Computed values

According to PBEsol (partly with r2SCAN force constants) + T-matrix, In on Al's site in alpha-Al2O3 [R-3c] (charge -2, In relaxed off the site) (remark: not checked against measurements; the defect's scattering is probably a little low; a weak resonance can come from the cell's size) has a resonance frequency for phonon scattering of 3.1 THz. According to DFT (r2SCAN), titanium substituting for aluminum at the metastable Σ5 (310)[001] symmetric tilt GB in θ-CuAl2 (on an Al site at a distance of 1.2 Å from the grain boundary plane, 1 solute atom per 0.91 nm² of boundary) (remark: not checked against measurements) has an impurity segregation energy with respect to a substitutional lattice site in bulk CuAl2 (negative if bound) of -0.55 eV. According to r2SCAN+rVV10, an inhibitor layer of hexafluoroacetylacetone (enol) (bound by Hhfac → C5HO2F6* + ½ H2) on clean Cu(111) (1.48 nm² periodic slab, molecular surface concentration 0.7 nm⁻²) has a mean interatomic distance of the O-Cu bonds to the surface of 2.14 Å, a mean fragment charge (Bader) for the largest adsorbed piece of a molecule of -0.96 e and a dipole moment change per cell with respect to the uninhibited surface (positive end outward = positive) of 0.17 e Å. At the r2SCAN+rVV10 level, a substrate-free HfO2 film with a thickness of 8 cation layers, cut parallel to the (110) plane of the polar Pca21 crystal (polar axis: c, surface substitution: one O by 2 F, substitutions per face: 3, cell area: 36 Å²) (remark: not checked against measurements) shows a relative energy of the parent bulk polymorph, referenced to bulk monoclinic P21/c of 44.8 meV per cation. At the optB88-vdW//r2SCAN+rVV10 level, an inhibitor layer of ethanethiol (bound by EtSH + NH2* → C2H5S* + NH3) on amorphous Si3N4 with surface densities of 4.3 NH2 and 4.3 NH per nm² (A = 1.16 nm² per cell) (remark: r2SCAN+rVV10 missed its lab check on layers' densities and losses; one patch of a glass that a learned potential made; the slab has a lower form; this layer may not form) shows a differential adsorption reaction energy per molecule, 0 → 0.9 molecules/nm² (negative = exothermic) of -0.40 eV, a differential adsorption reaction energy per molecule, 0.9 → 1.7 molecules/nm² (negative = exothermic) of -0.26 eV, a differential adsorption reaction energy per molecule, 1.7 → 2.6 molecules/nm² (negative = exothermic) of -0.25 eV, a differential adsorption reaction energy per molecule, 2.6 → 3.4 molecules/nm² (negative = exothermic) of -0.20 eV and a differential adsorption reaction energy per molecule, 3.4 → 4.3 molecules/nm² (negative = exothermic) of 0.43 eV. According to ωB97X-D3(BJ), the homogeneous gas-phase protolytic reaction between SiCl(CH3)3 and HCOOH producing SiCl(CH3)2(OCHO) and CH4 has a ΔS‡(298 K, 1 bar) relative to separated reactants on the singlet surface of -180.9 J/(mol K) and a zero-point energy of the singlet transition state relative to the separated reactants of -2.1 kJ mol⁻¹. According to optB88-vdW//rev-vdW-DF2, the reaction Ru(cyclo[C(CH(CH2)(CH3))CHCHC(CH3)CHCH])(chd)* → Ru(chd)* + cyclo[C(CH(CH2)(CH3))CHCHC(CH3)CHCH]* on Ru(10-15) (chd: 1,3-cyclohexadiene) (remark: this method puts whole depositions too far uphill) has a surface reaction energy ΔE, each adsorbate in its own cell of -1.10 eV. According to harmonic transition-state theory on RPBE//rev-vdW-DF2, the reaction CH2CO* + O* → CHCO* + OH* on the Rh(111) surface (remark: a lower path, on which other bonds change too, may exist) has a common logarithm of the rate constant of the forward reaction in s⁻¹ per site, at 200 °C and unit coverages of 1.1, a common logarithm of the rate constant of the forward reaction in s⁻¹ per site, at 300 °C and unit coverages of 3.4, a common logarithm of the rate constant of the forward reaction in s⁻¹ per site, at 400 °C and unit coverages of 4.9 and a log₁₀(k_−1/s⁻¹), reverse step, per site with θ = 1 for each reacting adsorbate, T = 300 °C of 2.4.